Q: What does r2SCAN give for Y$_2$ScPt$_9$ in P4/mmm, #123?
A: The interband ε$_2$ at 0.5 eV is 18, the interband ε$_2$ at 0.75 eV is 17, the interband ε$_2$ at 1 eV is 15, the interband ε$_2$ at 1.25 eV is 25, the interband ε$_2$ at 1.5 eV is 17 and the interband ε$_2$ at 2 eV is 24.

Task: estimate the r2SCAN result for PtTl$_2$ in I4/mcm, #140.
Answer: interband ε$_2$ at 0.5 eV 79, interband ε$_2$ at 0.75 eV 72, interband ε$_2$ at 1 eV 73, interband ε$_2$ at 1.25 eV 53, interband ε$_2$ at 1.5 eV 33 and interband ε$_2$ at 2 eV 16

Q: What does r2SCAN give for BaAg4In in F-43m?
A: The interband ε$_2$ at 0.5 eV is 55, the interband ε$_2$ at 0.75 eV is 55, the interband ε$_2$ at 1 eV is 21, the interband ε$_2$ at 1.25 eV is 22, the interband ε$_2$ at 1.5 eV is 26 and the interband ε$_2$ at 2 eV is 25.

Q: What does r2SCAN give for Ni$_2$PtAl in I$\bar{4}$m2, #119?
A: The interband ε$_2$ at 3 eV is 11 and the interband ε$_2$ at 5 eV is 6.0.

Task: estimate the r2SCAN result for FePd$_3$ in R$\bar{3}$m, #166.
Answer: interband ε$_2$ at 3 eV 13 and interband ε$_2$ at 5 eV 5.4

Q: What does r2SCAN give for L21 ErAu$_2$In?
A: The interband ε$_2$ at 3 eV is 5.4 and the interband ε$_2$ at 5 eV is 6.8.

Q: What does r2SCAN give for Fe$_7$Rh in Im$\bar{3}$m, #229?
A: The interband ε$_2$ at 0.5 eV is 75, the interband ε$_2$ at 0.75 eV is 42, the interband ε$_2$ at 1 eV is 26, the interband ε$_2$ at 1.25 eV is 26, the interband ε$_2$ at 1.5 eV is 23 and the interband ε$_2$ at 2 eV is 21.

Q: What does r2SCAN give for Ag$_4$GeP$_{10}$ in R3m, #160?
A: The interband ε$_2$ at 0.5 eV is 0.69, the interband ε$_2$ at 0.75 eV is 0.72, the interband ε$_2$ at 1 eV is 2.0, the interband ε$_2$ at 1.25 eV is 3.8, the interband ε$_2$ at 1.5 eV is 8.2 and the interband ε$_2$ at 2 eV is 7.4.

Q: What does r2SCAN give for Zr$_6$CoSe$_2$ in P$\bar{6}$2m, #189?
A: The interband ε$_2$ at 0.5 eV is 72, the interband ε$_2$ at 0.75 eV is 52, the interband ε$_2$ at 1 eV is 37, the interband ε$_2$ at 1.25 eV is 41, the interband ε$_2$ at 1.5 eV is 33 and the interband ε$_2$ at 2 eV is 24.

Q: What does r2SCAN give for Sr3Pd7Au2 in R-3m?
A: The interband ε$_2$ at 3 eV is 10 and the interband ε$_2$ at 5 eV is 5.2.

Q: What does r2SCAN give for Mg$_2$Pd$_5$Sn in Pbam, #55?
A: The interband ε$_2$ at 0.5 eV is 23, the interband ε$_2$ at 0.75 eV is 47, the interband ε$_2$ at 1 eV is 59, the interband ε$_2$ at 1.25 eV is 52, the interband ε$_2$ at 1.5 eV is 38 and the interband ε$_2$ at 2 eV is 19.

Task: estimate the r2SCAN result for RhSe in R3m, #160.
Answer: interband ε$_2$ at 0.5 eV 35, interband ε$_2$ at 0.75 eV 36, interband ε$_2$ at 1 eV 31, interband ε$_2$ at 1.25 eV 27, interband ε$_2$ at 1.5 eV 20 and interband ε$_2$ at 2 eV 17